DFT results

r2SCAN+rVV10 predicts that cubic Fr2LiYbBr6 (Fm-3m) has a total magnetic moment per atom of 0.00 μB/atom.
r2SCAN predicts that hexagonal ErCuAl (P-62m) has a heat of formation of -0.52 eV/atom.
r2SCAN predicts that Ti7P4 (C2/m) has a shear elastic modulus of 88.1 GPa, an E-modulus of 223 GPa, a Poisson ratio of 0.27, a ρ_calc of 4.67 g/cm^3, a hydrostatic bulk modulus of 159 GPa and a universal anisotropy factor A_U of 0.39.
r2SCAN+rVV10 predicts that tetragonal CsBr4Cl (I41/amd) has a principal EFG component V_zz at the Cs site of -5.09 ×10²¹ V/m², a cesium electric field gradient (EFG) asymmetry parameter of 0.00, an abs(C_Q) for Cs of 0.422 MHz, a maximum cesium nuclear quadrupole resonance (NQR) frequency of 0.090 MHz, a principal EFG component V_zz at the Br site of 90.6 ×10²¹ V/m² and a bromine electric field gradient (EFG) asymmetry parameter of 0.04.
r2SCAN predicts that Sc3Rh4Si4 (Immm) has a g(E_F) of 0.44 per eV per atom.
r2SCAN+rVV10 gives CsAgTcCl6 (P-31c) a number of electrons in occupied 5p states per Cs atom of 6.0, a centroid of the occupied Cs 5p PDOS (E_VBM = 0) of -7.17 eV, a number of electrons in occupied 4d states per Ag atom of 9.9, a centroid of the occupied Ag 4d PDOS (E_VBM = 0) of -1.45 eV, a number of electrons in occupied 4d states per Tc atom of 5.1 and a centroid of the occupied Tc 4d PDOS (E_VBM = 0) of -3.31 eV.
r2SCAN+U gives K4PbPu3O12 (R-3) a total magnetic moment per atom of 0.00 μB/atom.
r2SCAN predicts that tetragonal Ti2CrNiIr2Ga2 (P-4m2) has a N(E_F) including spin-orbit coupling of 0.51 per eV per atom.
r2SCAN predicts that Cu2UO2(PO4)2 (C2/m) has an electron band mass of 8.30 mₑ.
r2SCAN predicts that monoclinic Y3Cu2In4 (C2/m) has a heat of formation of -0.50 eV/atom.
r2SCAN predicts that orthorhombic Ca3Ga4Ge4 (Immm) has an ε_2^inter(3 eV) of 18 and an ε_2^inter(5 eV) of 5.7.
r2SCAN gives monoclinic FrCr5S8 (C2/m) a VB1–VB2 splitting in the spin channel of the VBM of 0.07 eV.
r2SCAN predicts that tetragonal La14AlBi (P4/mmm) has a K_0 of 30 GPa.
r2SCAN+U gives KTl2PuF6 (P-1) a number of electrons in occupied 6d states per Pu atom of 1.0, a centroid of the occupied Pu 6d PDOS (E_VBM = 0) of -6.11 eV, a number of electrons in occupied 5f states per Pu atom of 5.2, a centroid of the occupied Pu 5f PDOS (E_VBM = 0) of -0.64 eV, a number of electrons in occupied 2p states per F atom of 5.6 and a centroid of the occupied F 2p PDOS (E_VBM = 0) of -5.31 eV.
r2SCAN gives the 99Ru Mössbauer spectrum of CaRuIr2Ga4 (R-3m) an isomer shift (IS) at the Ru site relative to Ru metal of -0.71 mm/s, a Ru Mössbauer quadrupole coupling constant e²qQ of -0.20 mm/s, a principal EFG component V_zz at the Ru site of -2.55 ×10²¹ V/m² and a ruthenium electric field gradient (EFG) asymmetry parameter of 0.00.
r2SCAN+rVV10 shifted to the HSE06 gap predicts that tetragonal CuCd2GaTe4 (I-42m) has a static refractive index n(0) of 2.93, a high-frequency dielectric constant of 8.61, a refractive index at a wavelength of 589 nm of 3.46, a birefringence Δn at long wavelengths of 0.028, a Δn at 589 nm of 0.112 and an E_onset (direct absorption, α = 1/μm) of 1.37 eV.
r2SCAN predicts that tetragonal Hf2RhCu (P4/mmm) has a Drude plasma frequency of 5.15 eV, an RMS Fermi velocity of 4.18 ×10⁵ m/s, a ρ_0λ product of 8.37 ×10⁻¹⁶ Ω m², a minimum plasma energy ħω_p of 4.26 eV, a maximum plasma energy ħω_p of 5.54 eV and a product of resistivity and electron mean free path along the most favourable axis of 7.32 ×10⁻¹⁶ Ω m².
r2SCAN predicts that trigonal Rb3AcTa2O8 (P-3m1) has an ab-plane hole mass of 12 mₑ and a c-axis hole effective mass of 5.0 mₑ.
r2SCAN gives hexagonal Pd2HfGa (P63/mmc) an abs(C_Q) for Hf of 1225 MHz, a maximum hafnium nuclear quadrupole resonance (NQR) frequency of 263 MHz, a principal EFG component V_zz at the Ga site of 11.6 ×10²¹ V/m², a gallium electric field gradient (EFG) asymmetry parameter of 0.00, an abs(C_Q) for Ga of 48.0 MHz and a maximum gallium nuclear quadrupole resonance (NQR) frequency of 24.0 MHz.
r2SCAN gives MgAg6Sn2 (P42/mnm) a heat of formation of -0.01 eV/atom.
r2SCAN gives Sc2Rh5BeB2 (P4/mbm) an abs(C_Q) for Be of 0.186 MHz, a maximum beryllium nuclear quadrupole resonance (NQR) frequency of 0.093 MHz, a principal EFG component V_zz at the B site of 0.14 ×10²¹ V/m², a boron electric field gradient (EFG) asymmetry parameter of 0.35, an abs(C_Q) for B of 0.142 MHz and a maximum boron nuclear quadrupole resonance (NQR) frequency of 0.072 MHz.
r2SCAN shifted to the HSE06 gap with spin–orbit coupling gives Li2TlBiCl6 (R-3) a real part of the refractive index at 589 nm with the electric field perpendicular to c of 2.01 and a RI at 589 nm (along c) of 2.03.
r2SCAN predicts that monoclinic Zr2TiNiPd3As4 (Pm) has a number of electrons in occupied 4d states per Zr atom of 3.1, a barycentre of the filled part of the Zr 4d band referenced to the Fermi energy of -2.99 eV, a number of electrons in occupied 3d states per Ti atom of 2.8, a barycentre of the filled part of the Ti 3d band referenced to the Fermi energy of -2.27 eV, a number of electrons in occupied 3d states per Ni atom of 8.9 and a barycentre of the filled part of the Ni 3d band referenced to the Fermi energy of -2.21 eV.
r2SCAN gives tetragonal CaPd2GaSi (P4/nmm) a reflectivity (450 nm) of 60 %, a reflectivity (550 nm) of 70 %, a reflectivity (633 nm) of 75 % and a reflectivity (650 nm) of 75 %.